Computed values

* Ba3N2OZn (P4/mmm), neutral N-site vacancy: r²SCAN with the RPA's correction energy of a vacancy of N with the RPA's correction 1.17 eV
* CaHf4N6 (C2/m), neutral N vacancy: r²SCAN with the RPA's correction energy of a vacancy of N with the RPA's correction 3.45 eV
* Ca3GaN3 (P63/m), neutral N-site vacancy: r²SCAN with the RPA's correction energy of a vacancy of N with the RPA's correction 1.89 eV
* Hf4MgN5 (I4/m), neutral N-site vacancy: r²SCAN with the RPA's correction energy of a vacancy of N with the RPA's correction 4.12 eV
* BCaNNi (P4/nmm), neutral N-site vacancy: r²SCAN with the RPA's correction energy of a vacancy of N with the RPA's correction 3.03 eV
* Zr3NbN2 (Cmcm), neutral N vacancy: r²SCAN with the RPA's correction energy of a vacancy of N with the RPA's correction 3.61 eV
* BN4Zr5 (I4/m), neutral N-site vacancy: r²SCAN with the RPA's correction energy of a vacancy of N with the RPA's correction 3.48 eV
* BaHfN2 (P4/nmm), neutral N-site vacancy: r²SCAN with the RPA's correction energy of a vacancy of N with the RPA's correction 3.57 eV
* NSi3Ta5 (P63/mcm), neutral N-site vacancy: r²SCAN with the RPA's correction energy of a vacancy of N with the RPA's correction 1.69 eV
* N2Nb3 (R-3c), neutral N-site vacancy: r²SCAN with the RPA's correction energy of a vacancy of N with the RPA's correction 2.47 eV
* N2ScTa (P63/mmc), neutral N-site vacancy: r²SCAN with the RPA's correction energy of a vacancy of N with the RPA's correction 4.55 eV
* N5ScZr4 (I4/m), neutral N-site vacancy: r²SCAN with the RPA's correction energy of a vacancy of N with the RPA's correction 3.58 eV
* CaHfN2 (R-3m), neutral N-site vacancy: r²SCAN with the RPA's correction energy of a vacancy of N with the RPA's correction 3.69 eV
* Sc3AuN (Imma), neutral N vacancy: r²SCAN with the RPA's correction energy of a vacancy of N with the RPA's correction 4.21 eV